[transition-state theory on optB88-vdW//r²SCAN+rVV10] amorphous SiO2 film surface with an areal OH density of 4.1/nm², reaction C3H9OSi* + H* → C3H10OSi at a full inhibitor layer of (diethylamino)trimethylsilane (bound by SiMe3(NEt2) + H* → SiC3H9* + C4H11N; 2.8 per nm²), 1.45 nm² cell (remark: r2SCAN+rVV10 missed its lab check on layers' densities and losses; one patch of a glass that a learned potential made; the slab has a lower form; with estimated vibrations): EA (Arrhenius) for volatile product desorption at 250 °C = 0.73 eV, log10(k_des/s⁻¹) of the gaseous product at 250 °C = 10.4
[transition-state theory on rev-vdW-DF2//r²SCAN+rVV10] amorphous Si3N4, surface groups: 4.3 NH2/nm² + 4.3 NH/nm², reaction N-H* + RuCp2 → N-Ru(C5H5)* + CpH (RuCp2 = bis(cyclopentadienyl)ruthenium), 1.16 nm² cell, gas at 10 Pa (remark: not checked against measurements; its edge-sharing tetrahedra may be unusually reactive; one patch of a glass that a learned potential made; the slab has a lower form): EA (Arrhenius) for volatile product desorption at 250 °C = 0.74 eV, log10(k_des/s⁻¹) of the gaseous product at 250 °C = 11.3
[transition-state theory on HSE06-D3(BJ)//r²SCAN+rVV10] amorphous TiO2 with 4.1 OH per nm², reaction O-H* + Hf(MeCp)2Me2 → O-Hf(MeCp)2Me* + CH4 (Hf(MeCp)2Me2 = dimethylbis(methylcyclopentadienyl)hafnium), 1.46 nm² cell, gas at 10 Pa (remark: not checked against measurements; one patch of a glass that a learned potential made): EA (Arrhenius) for volatile product desorption at 250 °C = 0.22 eV, log10(k_des/s⁻¹) of the gaseous product at 250 °C = 10.8
[transition-state theory on optB88-vdW//r²SCAN+rVV10] Cu (111), bare, reaction C6H9* + H2 → hexyne + H* at a full inhibitor layer of 3-hexyne (bound by hexyne → C6H9* + ½ H2; 2.7 per nm²), 1.48 nm² cell, gas at 10 Pa (remark: r2SCAN+rVV10 missed its lab check on layers' densities and losses): EA (Arrhenius) for volatile product desorption at 250 °C = 1.25 eV, log10(k_des/s⁻¹) of the gaseous product at 250 °C = 7.0
[transition-state theory on ωB97M-V//r²SCAN+rVV10] amorphous Al2O3 film surface with an areal OH density of 7.2/nm², reaction O-H* + WOCl4 → O-WOCl3* + HCl, 1.11 nm² cell, gas at 10 Pa (remark: not checked against measurements; one patch of a glass that a learned potential made; other bonds change too; the slab has a lower form): EA (Arrhenius) for volatile product desorption at 250 °C = 0.45 eV, log10(k_des/s⁻¹) of the gaseous product at 250 °C = 9.9
[transition-state theory on rev-vdW-DF2//r²SCAN+rVV10] amorphous Si2N2O with 1.7 NH2, 3.4 OH and 3.4 NH per nm², reaction O-H* + MoOCl4 → O-MoOCl3* + HCl, 1.18 nm² cell, gas at 10 Pa (remark: not checked against measurements; its edge-sharing tetrahedra may be unusually reactive; one patch of a glass that a learned potential made; the adsorbed by-product has given its proton to another atom; the slab has a lower form): EA (Arrhenius) for volatile product desorption at 250 °C = 0.44 eV, log10(k_des/s⁻¹) of the gaseous product at 250 °C = 12.4
[transition-state theory on rev-vdW-DF2//r²SCAN+rVV10] hydroxylated m-ZrO2(-111) slab carrying 4.5 bridging OH per nm², reaction OH* + BuSH → SBu* + H2O (BuSH = butanethiol), 1.33 nm² cell, gas at 10 Pa (remark: not checked against measurements): EA (Arrhenius) for volatile product desorption at 250 °C = 0.93 eV, log10(k_des/s⁻¹) of the gaseous product at 250 °C = 7.4
[transition-state theory on optB88-vdW//r²SCAN+rVV10] amorphous InGaZnO4 with 6.9 OH per nm², reaction [C4H9S]* + MoO2Cl2 → Cl* + [C4H9S]MoO2Cl at a full inhibitor layer of butanethiol (bound by BuSH + OH* → C4H9S* + H2O; 5.2 per nm²), less one molecule per cell,, 1.16 nm² cell, gas at 10 Pa (remark: not checked against measurements; one patch of a glass that a learned potential made; the separated products may be too high; the slab has a lower form; with estimated vibrations): EA (Arrhenius) for volatile product desorption at 400 °C = 1.00 eV, log10(k_des/s⁻¹) of the gaseous product at 400 °C = 11.1
[transition-state theory on ωB97M-V//r²SCAN+rVV10] amorphous HfO2 film surface with an areal OH density of 6.7/nm², reaction O-H* + Ru(EtCp)2 → O-Ru(EtCp)* + EtCpH (Ru(EtCp)2 = bis(ethylcyclopentadienyl)ruthenium) at a full inhibitor layer of acetic acid (bound by AcOH + OH* → C2H3O2* + H2O; 6.7 per nm²), less one molecule per cell,, 1.19 nm² cell, gas at 10 Pa (remark: not checked against measurements; a surface atom is drawn up, over an unknown barrier; one patch of a glass that a learned potential made; other bonds change too; with estimated vibrations): EA (Arrhenius) for volatile product desorption at 250 °C = 0.99 eV, log10(k_des/s⁻¹) of the gaseous product at 250 °C = 9.2
[transition-state theory on r²SCAN+rVV10] model native oxide of Cu: Cu2O(100), bridging OH coverage 5.6 per nm², reaction O-H* + HfCp2Me2 → O-Hf(C5H5)2Me* + CH4 (HfCp2Me2 = bis(cyclopentadienyl)dimethylhafnium), 1.43 nm² cell, gas at 10 Pa (remark: not checked against measurements): EA (Arrhenius) for volatile product desorption at 250 °C = 0.11 eV, log₁₀ of the Arrhenius prefactor for desorption of the gaseous reaction product, in s⁻¹, at 250 °C = 13.5, log10(k_des/s⁻¹) of the gaseous product at 250 °C = 12.5
[transition-state theory on HSE06-D3(BJ)//r²SCAN+rVV10] amorphous WO3 with 4.1 OH per nm² (a model of tungsten's native oxide), reaction O-H* + HfCl4 → O-HfCl3* + HCl at a full inhibitor layer of bis(dimethylamino)dimethylsilane (bound by SiMe2(NMe2)2 + 2 H* → SiC4H13N* + C2H7N; 2.0 per nm²), less one molecule per cell,, 1.46 nm² cell, gas at 10 Pa (remark: not checked against measurements; one patch of a glass that a learned potential made; with estimated vibrations): EA (Arrhenius) for volatile product desorption at 250 °C = 0.41 eV, log10(k_des/s⁻¹) of the gaseous product at 250 °C = 12.0
[transition-state theory on rev-vdW-DF2//r²SCAN+rVV10] TiN(111), with a full layer of O in the places of the next N, and H on one O in three, reaction O-H* + HfCl4 → O-HfCl3* + HCl, 0.93 nm² cell, gas at 10 Pa (remark: not checked against measurements; other bonds change too): EA (Arrhenius) for volatile product desorption at 250 °C = 0.15 eV, log10(k_des/s⁻¹) of the gaseous product at 250 °C = 12.9
[transition-state theory on HSE06-D3(BJ)//r²SCAN+rVV10] amorphous Ta2O5 with 4.7 OH per nm², reaction O-H* + Hf(MeCp)2Me(OMe) → O-Hf(MeCp)2(OMe)* + CH4 (Hf(MeCp)2Me(OMe) = methoxo(methyl)bis(methylcyclopentadienyl)hafnium), 1.27 nm² cell, gas at 10 Pa (remark: not checked against measurements; one patch of a glass that a learned potential made; the slab has a lower form): EA (Arrhenius) for volatile product desorption at 250 °C = 0.13 eV, log10(k_des/s⁻¹) of the gaseous product at 250 °C = 12.1
[transition-state theory on optB88-vdW//r²SCAN+rVV10] wurtzite-structure (B4) CoO(0001) with 5.7 bridging OH per nm², standing in for the native oxide of cobalt, reaction Ru(EtCp)2 → C14H17Ru* + H* (by C-H scission, and then H2O leaves to the gas, taking the surface's OH with it; Ru(EtCp)2 = bis(ethylcyclopentadienyl)ruthenium), 1.40 nm² cell, gas at 10 Pa (remark: not checked against measurements; other bonds change too; this method nearly closes the oxide's gap): EA (Arrhenius) for volatile product desorption at 250 °C = 1.08 eV, log10(k_des/s⁻¹) of the gaseous product at 250 °C = 7.0
[transition-state theory on optB88-vdW//r²SCAN+rVV10] Pt (111), bare, reaction [C2H5O]* + Ru(tmm)(CO)3 → [C2H5O]Ru(tmm)(CO)2* + CO (Ru(tmm)(CO)3 = tricarbonyl(trimethylenemethane)ruthenium) at a full inhibitor layer of ethanol (bound by EtOH → C2H5O* + ½ H2; 4.2 per nm²), 1.67 nm² cell, gas at 10 Pa (remark: not checked against measurements; the reference layer relaxed to a lower form; with estimated vibrations): EA (Arrhenius) for volatile product desorption at 250 °C = 0.28 eV, log10(k_des/s⁻¹) of the gaseous product at 250 °C = 12.6
[transition-state theory on ωB97M-V//r²SCAN+rVV10] H-terminated Si(100)-(2×1), one H per surface dimer atom, reaction Si-H* + Hacac → Si-acac* + H2 (Hacac = acetylacetone (enol)), 1.18 nm² cell, gas at 10 Pa (remark: not checked against measurements): EA (Arrhenius) for volatile product desorption at 250 °C = 0.01 eV, log10(k_des/s⁻¹) of the gaseous product at 250 °C = 12.2
[transition-state theory on optB88-vdW//r²SCAN+rVV10] bare Ru(0001), reaction C4H9S* + NH3 → BuSH + NH2* at a full inhibitor layer of butanethiol (bound by BuSH → C4H9S* + ½ H2; 5.7 per nm²), 1.57 nm² cell, gas at 10 Pa (remark: r2SCAN+rVV10 missed its lab check on layers' densities and losses): EA (Arrhenius) for volatile product desorption at 250 °C = 0.81 eV, log10(k_des/s⁻¹) of the gaseous product at 250 °C = 11.3